First-principles data

Crystal & Symmetry & Method & Average distance from I to its 3 nearest neighbors [angstrom] \\
\hline
IrLi₂I₃Br₃ & P1 & r2SCAN+D3(BJ) & 2.833 \\